Compound & Symmetry & Case & Method & Remark & Result \\
\hline
rhodium silicide & Pnma, no. 62 & Hf solute, rich limits from the elemental reference phases or the onset of spontaneous vacancy formation, neglecting secondary compound phases & r2SCAN & this method missed its lab check; may not be converged with the cell's size; this route is in doubt & Q (V_Rh mechanism, equilibrium, Rh-rich, from the most stable site) 7.52 eV; Q (V_Rh mechanism, equilibrium, Si-rich, from the most stable site) 3.83 eV \\
lead zirconate & Pbam, no. 55 & interstitial Co (Co(i)) & r2SCAN & - & nearest-neighbour Co–O distance, charge state -3 1.94 Å \\
adsorbed NH2 on Me-amd-precovered (2.4 nm⁻²) Ru(10-15) & - & 1.69 nm² cell, Me-amd: N,N'-dimethylacetamidinate & rev-vdW-DF2 & - & q_Bader(ads) -0.39 e; work function change upon adsorption, ΔΦ -0.13 eV; largest harmonic frequency of the adsorbed species 3436 cm^-1 \\
tetragonal (P42/nmc) ZrO2 with Ba on 6.25% of the cation sites and Ta on 12.5% of the cation sites & - & stress-free, one quasi-random Zr26Ta4Ba2O64 cell & r2SCAN & the same calculation in r2SCAN+rVV10 missed its lab check; the tetragonal cell is distorted, and is tetragonal only on average & energy difference from the polar Pca2_1 phase, E − E(Pca2_1) -17.4 meV per formula unit \\
amorphous SiO2 containing one OH for every six silicon atoms (simulated as Si36O75H6) & - & one NO molecule, at one cell's bottleneck, in a ring of 10 Si and 10 O atoms, centred 2.34 Å from the nearest atom of the undisturbed glass, closest contact N to O 2.51 Å, at the transition state & r2SCAN+rVV10 & the glass is a bond-switching model; the search can miss sites where the gas takes an electron or reacts & Bader charge q_mol of the molecule -0.04 e; proportion of the isolated molecule's spin that remains localised on it 0.97; length of the intramolecular bond (r_intra) 1.166 Å; maximum host-atom displacement 0.56 Å; glass strain energy 0.20 eV \\
perovskite BaZrO3 with 1 N and 1 F both substituting for O per 8 formula units & - & lowest-energy configuration found, zero stress, Pmm2, pseudocubic axes a ≤ b ≤ c & LDA & not checked against measurements; its symmetry isn't settled & lattice parameter a 4.133 Å; b 4.156 Å; lattice parameter c 4.170 Å; volume per f.u. 71.63 Å3; average cation–anion–cation bond angle between linked octahedra 170.2 ° \\
amorphous phase of In-Ga-Zn-O with 3:2:1 cation stoichiometry & - & O atom (bonded to 3 In and 1 Ga at 2.05 to 2.20 Å), quenched sample no. 7, free of defects & r2SCAN & such values missed their lab check; a learned potential made the glass & ¹⁷O NMR quadrupolar coupling parameter C_Q -1.99 MHz; EFG asymmetry parameter η 0.32 \\
product complex of the gas-phase protolysis Sc(Me-amd)3 + H2O2 → Sc(Me-amd)2(OOH) + HMe-amd & - & singlet; HMe-amd: N,N'-dimethylacetamidine, Me-amd: N,N'-dimethylacetamidinate & ωB97X-D3(BJ) & - & r(H–N) for the bond made in the reaction 1.03 Å; bond order (Mayer) of the H–N bond formed on going from reactants to products 0.89 \\
tantalum phosphide & I4_1md, no. 109 & (001) cleavage, NbAs structure, interlayer spacing of 1.90 Å at the cleavage plane before separation, one face Ta-terminated and the other P-terminated & r2SCAN & r2SCAN probably overstates the clean faces' magnetism & traction at a rigid opening displacement of 0.15 Å 19.2 GPa; traction at a rigid opening displacement of 0.3 Å 30.8 GPa; traction at a rigid opening displacement of 0.45 Å 36.9 GPa; traction at a rigid opening displacement of 0.6 Å 39.0 GPa; traction at a rigid opening displacement of 0.8 Å 36.5 GPa; traction at a rigid opening displacement of 1.05 Å 30.2 GPa \\
N2O adsorbed on amine-functionalized monoclinic HfO2(001) with bridging NH2 and bridging OH at 3.8 and 3.8 per nm², respectively & - & molecular adsorbate, areal density 0.95 nm⁻² & rev-vdW-DF2//r2SCAN+rVV10 & not checked against measurements; the surface is metastable, as it has a lower form & adsorption energy (negative if bound) -0.26 eV \\
N on the O site near the interface of SiO2 on Si3N4 & - & at a depth of 0.3 Å in amorphous SiO2 from interface 2, 2-fold coordinated by Si & HISS & one site in one model; the same calculation in HSE06 missed its lab check & effective Hubbard correlation energy U of the defect at charge 0 1.85 eV \\
the aqueous oxidation of the Ge-H bond of GeH(SiH3)2-H (a cluster model of SiGe) by H2O2 with F⁻ & - & 3 further explicit waters, etchant at 1 mol/L, its parts already together, one-step oxidation & ωB97M-V/SMD//B3LYP-D4 & this method missed its lab check & Gibbs free energy of the reactant complex relative to the separated reactants at 25 °C 22.9 kJ mol⁻¹; relative Gibbs energy of the post-reaction complex (25 °C, separated reactants as zero) -328.5 kJ mol⁻¹ \\
diamond(111), with one H on each top C atom, after replacing 9.1 H per nm² by Cl & - & reaction H(surface) + HCl(g) → Cl(surface) + H2(g), in-plane supercell area: 0.88 nm2 & rev-vdW-DF2//r2SCAN+rVV10 & r2SCAN+rVV10 missed its lab check on metals & coverage-averaged reaction energy, 0 → this coverage 1.18 eV; mean differential reaction energy over the coverage step from 4.6 per nm² to this coverage 1.77 eV \\
amorphous phase of In-Ga-Zn-O with 4:1:1 cation stoichiometry & - & O atom (bonded to 2 In, 1 Ga and 1 Zn; 3.18 Å from the defect) at interstitial H (charge -1; as a hydroxyl; nearest metals In at 2.6 Å, In at 2.6 Å, In at 2.7 Å, Ga at 3.1 Å and In at 3.1 Å) & r2SCAN & not checked against measurements; a learned potential made the glass; metals trap two of the electrons, and in HSE06 such forms are almost never as stable as charge +1; includes a lasting rearrangement of the glass; without the cell's charged background, about 0.2 eV higher per unit of positive charge; with the core hole its sign may differ & initial-state oxygen 1s core-electron binding energy minus its mean value in the film without defects 0.12 eV; change in the atom's initial-state O 1s binding energy on introducing the defect 0.20 eV \\
alpha-alumina & R-3c, no. 167 & Zn-for-Al substitution paired with an Y-for-Al substitution (Zn(Al)–Y(Al)), q = +1, S = 1, approximate C1 symmetry & HSE06 & - & net spin magnetization summed over all Al sites -0.04 electrons; net spin magnetization summed over all O sites 2.01 electrons; net spin magnetization summed over all Y sites 0.01 electrons; net spin magnetization summed over all Zn sites 0.02 electrons \\
polar orthorhombic (Pca21) HfO2 with S on 1.56% of the anion sites & - & stress-free, Hf32O63S cell, single domain, axis 1 the long one and 3 along the polarization as counted from fluorite & r2SCAN+rVV10 & - & frozen-ion piezoelectric stress coefficient e33 0.60 C m⁻²; e33^int -2.09 C m⁻²; clamped-ion C33 443 GPa \\